PET-OMat-S (machine-learned potential) gives Si4CGe3 (space group Amm2) an enthalpy of formation of 0.25 eV atom⁻¹.
PBE+U predicts that Gd2Au6Tl3 (space group R-3c) has an enthalpy of formation of -0.29 eV atom⁻¹.